First-principles data

ordered MoTeSe₀.₅S₀.₅, nanosheet
functional: HSE
ΔE_mix vs. isostructural 2D Mo₂SeS₃ and 2D Mo₂Te₃Se: 4.636 meV per atom